- (20-1)-oriented Ti3Ni4As4 surface [Pm], spin polarisation off: r2SCAN E_surf 1.54 J m⁻²
- (011)-oriented As4S3 surface [Pnma]: r2SCAN+rVV10 E_surf 0.14 J m⁻²
- Sr2MgTeO6 [C2/m], (110) surface: r2SCAN (remark: may be polar) E_surf 2.09 J m⁻²
- (100)-oriented LaCu3Ni4O12 surface [Im-3]: r2SCAN E_surf 1.49 J m⁻²
- (001)-oriented ScTi2Ga4 surface [I4/mmm]: r2SCAN E_surf 1.53 J m⁻²
- (11-3)-oriented double perovskite La2MgTiO6 surface: r2SCAN (remark: perhaps lowered by a distortion) E_surf 1.21 J m⁻²
- La2CuAu2 [C2/m], (20-1) surface: r2SCAN E_surf 0.84 J m⁻²
- (101)-oriented Ti2MoC2 surface [C2/m]: r2SCAN E_surf 2.19 J m⁻²